First-principles data

Within PET-OMat-S (machine-learned potential), trigonal Cu2 Ni3 Ru1 [P3m1] is found to have a lowest optical phonon at the zone centre (negative if imaginary) of 63.94 cm⁻¹.
trigonal S2 Sc2 Se3 Zn2 [P-3m1] was studied in rev-vdW-DF2, where its lowest optical phonon at the zone centre (negative if imaginary) equals -77.74 cm⁻¹.
trigonal B1 Ga4 In3 P8 [P3m1] was studied in PET-OMAD-S (machine-learned potential), where its lowest optical phonon at the zone centre (negative if imaginary) equals 31.14 cm⁻¹.
monoclinic C6H8Cl2N2Ni [P2/c] (at 1.5 GPa) was studied in rVV10, where its lowest optical phonon at the zone centre (negative if imaginary) equals 28.33 cm⁻¹.
Within SevenNet-0 (machine-learned potential), orthorhombic Ge1 Ni3 Si2 Ti3 [Imm2] is found to have a lowest optical phonon at the zone centre (negative if imaginary) of 107.4 cm⁻¹.
trigonal Au2 Pt7 [P-31m] was studied in MACE-MPA-0 (machine-learned potential), where its lowest optical phonon at the zone centre (negative if imaginary) equals 58.40 cm⁻¹.
Li3AuZn [C2/c] was studied in PET-OMat-S (machine-learned potential), where its lowest optical phonon at the zone centre (negative if imaginary) equals 42.95 cm⁻¹.
Sr3Sc2O6 [I4/mmm] was studied in SG4, where its lowest optical phonon at the zone centre (negative if imaginary) equals 63.22 cm⁻¹, its mean electronic relative permittivity equals 4.108, its long-wavelength refractive index (mean over directions) equals 2.027 and its birefringence (extraordinary less ordinary index) equals -0.012.
Within r2SCAN+D3(BJ), CO2 [P42/mnm] (at 2 GPa) is found to have a lowest optical phonon at the zone centre (negative if imaginary) of 129.2 cm⁻¹.
Within DFT (PBEsol), Hg3ZnS2Te2 [P3m1] is found to have a lowest optical phonon at the zone centre (negative if imaginary) of 16.08 cm⁻¹.
tetragonal Al2 Au1 Ge1 Sr1 [I4mm] was studied in PET-OMAD-S (machine-learned potential), where its lowest optical phonon at the zone centre (negative if imaginary) equals 79.14 cm⁻¹.
Within DFT (PBEsol), tetragonal Cs3 Nb1 O8 [I-42m] is found to have a lowest optical phonon at the zone centre (negative if imaginary) of 34.56 cm⁻¹, a mean electronic relative permittivity of 3.038, a long-wavelength refractive index (mean over directions) of 1.743 and a birefringence (extraordinary less ordinary index) of -0.005.